Computed values

formula  symmetry  case  method  remark  result  experimental value
monoclinic ordered Ge$_{1.5}$Si$_{1.5}$N$_4$  Pm, no. 6  +1% [001] uniaxial strain  PBEsol  -  longest Ge bond length in the first coordination shell 1.883 angstrom; strain averaged over the two transverse directions -0.289 %  -
Ga3AlAs4  R3m  -  HSE06  -  calculated minimum vertical band gap 1.601 eV  Ga0.75Al0.25As (alloy, F-43m): band gap 1.81 eV (film, 300 K, direct, reflectivity)
orthorhombic ordered Ge$_{0.5}$Si$_{0.5}$O$_2$  Cmmm, no. 65  -1.2% [001] uniaxial strain  MACE-MPA-0 (machine-learned potential)  -  V/N 9 Å^3/atom  -
trigonal ordered CuIn$_{0.25}$Ga$_{0.75}$O$_2$  P$\bar{3}$m1, no. 164  -  r²SCAN  doubtful  directional harmonic mean hole mass ⟨1/m$_h$*⟩⁻¹ 3.341 mₑ  -
trigonal ordered GaAs$_{0.875}$P$_{0.125}$  P3m1, no. 156  -2.4% (0001) biaxial strain  LDA  -  V/N 21 Å^3/atom  -
tetragonal FeMnNi$_2$  P4/mmm, no. 123  -  SCAN  doubtful: it includes the strain energy of another functional's geometry  formation enthalpy -0.1 eV atom⁻¹  -
hexagonal AgAl  P$\bar{6}$m2, no. 187  -1.6% (0001) biaxial strain  EAM (force field)  doubtful: it relaxed to a cell whose proportions differ from the given one's by over 8%  strain energy 6.104 meV atom⁻¹; average in-plane normal stress (+ tensile, − compressive) -3.783 GPa  -
orthorhombic ordered HgSe$_{0.25}$Te$_{0.5}$S$_{0.25}$  Aem2, no. 39  -0.75% (001) biaxial strain  Stillinger-Weber (force field)  -  V/N 30 Å^3/atom  -
monoclinic Ag$_3$Cu$_3$Sn$_2$  Pm, no. 6  +1.5% (001) biaxial strain  MACE-MPA-0 (machine-learned potential)  -  V/N 17 Å^3/atom  -
EuNi4P2  P42/mnm  -  PBE+U  -  unit cell dimension a 7.274 angstrom; c lattice constant 3.561 angstrom  -
RuNbO4  Cmmm  -  SCAN  doubtful: it includes the strain energy of another functional's geometry  formation enthalpy -2.0 eV atom⁻¹  -
tetragonal CaMn$_2$Pb$_2$  I4/mmm, no. 139  ferromagnetic (100) planes stacked antiferromagnetically  r2SCAN+rVV10  doubtful: it includes the strain energy of another functional's geometry  energy difference ΔE with respect to the ferromagnetically initialised state -56.39 meV per Mn atom  -